{"formula": "reaction Ru(CO)₄(PH₃)(g) → Ru(CO)₄(g) + PH₃(g)", "xc": "r2SCAN-D4//ωB97X-D3(BJ)", "remark": "not checked against measurements", "D_0 [eV]": 1.25}